Calculated properties

Bi2SF4 [Cmcm] / r2SCAN+rVV10 / formation energy from the elements: -2.08 eV per atom
KLa2ThSb2Te2 [R-3m] / r2SCAN+rVV10 / formation energy from the elements: -1.52 eV per atom
La2BiSb [P4/mmm] / r2SCAN / formation energy from the elements: -1.42 eV per atom
Th2Ru2In [Cmmm] / PBEsol / formation energy from the elements: -0.46 eV per atom